chalcopyrite copper aluminum disulfide (space group I-42d) | vdW-DF-cx | elastic constant C33: 119 GPa | elastic constant C44: 47.6 GPa | elastic constant C66: 47.0 GPa
cubic thallium manganese chloride | vdW-DF3-opt2 | elastic constant C33: 67.8 GPa | elastic constant C44: 18.0 GPa | elastic constant C66: 18.0 GPa
B1 cerium monosulfide | BLYP | elastic constant C33: 168 GPa | elastic constant C44: 28.5 GPa | elastic constant C66: 28.5 GPa
zinc-blende beryllium telluride | B3LYP | elastic constant C33: 98.8 GPa | elastic constant C44: 51.3 GPa | elastic constant C66: 51.3 GPa